DFT results

| compound | space group | system | method | result |
|---|---|---|---|---|
| Sn4Cu | Ccce | +1.5% biaxial strain in the (010) plane | MACE-MPA-0 (machine-learned potential) | strain energy Es 2.441 meV atom⁻¹; half-trace of the in-plane stress tensor (compression negative) 1.012 GPa |
| Cr2MnS4 | C2/m | -1.2% uniaxial strain along [010] | CHGNet 0.3.0 (machine-learned potential) | strain energy Es 0.423 meV atom⁻¹; axial stress under uniaxial loading (tensile positive) -0.713 GPa |
| D022 Al3Nb | - | +3.6% uniaxial strain along [001], other dimensions held | SevenNet-0 (machine-learned potential) | strain energy Es 10.70 meV atom⁻¹; axial stress under uniaxial loading (tensile positive) 5.772 GPa |
| AlInAsSb | P3m1 | -1% uniaxial strain along [11-20] | MACE-MPA-0 (machine-learned potential) | strain energy Es 0.470 meV atom⁻¹; axial stress under uniaxial loading (tensile positive) -0.512 GPa |